formula  case  functional  remark  C_Q(¹¹⁵In) [MHz]
a-InGaZnO4 (cooling rate 270 K/ps)  In atom (bonded to 5 O; 3.71 Å from the defect) at interstitial H (charge +1; as a hydroxyl; nearest metals Zn at 2.5 Å, Ga at 2.6 Å, In at 2.6 Å, Zn at 2.9 Å and In at 3.1 Å)  LAK on r2SCAN geometries  such values missed their lab check, which had only other elements; a learned potential made the glass  217